First-principles data

With DFT-r2SCAN, we obtain for NbFeRuAl (F-43m, #216) (remark: may be too low, without LO-TO splitting) a frequency of the highest phonon mode of 386 cm^-1. Calculations on Co₂GeS₄ (Fd-3m, #227) with DFT-r2SCAN yield a frequency of the highest phonon mode of 341 cm^-1, an average phonon frequency of 224 cm^-1, a Debye temperature from the first moment of the phonon density of states of 430 K, a largest gap in the phonon spectrum of 0 cm^-1, a ZPVE of 41.7 meV per atom and a heat capacity per unit mass at constant volume and 298 K of 0.493 kJ/(kg K). Calculations on KNa₂GaO₃ (Pnma, #62) with DFT-r2SCAN yield a frequency of the highest phonon mode of 762 cm^-1, a highest LO phonon frequency at Γ of 762 cm^-1, an average phonon frequency of 273 cm^-1, a Debye temperature from the first moment of the phonon density of states of 524 K, a largest gap in the phonon spectrum of 194 cm^-1 and a ZPVE of 50.8 meV per atom. With DFT-r2SCAN, we obtain for Li₄RuH₆ (R-3c, #167) a frequency of the highest phonon mode of 1846 cm^-1, an average phonon frequency of 697 cm^-1, a Debye temperature from the first moment of the phonon density of states of 1336 K, a largest gap in the phonon spectrum of 588 cm^-1, a ZPVE of 129.5 meV per atom and a heat capacity per unit mass at constant volume and 298 K of 1.09 kJ/(kg K).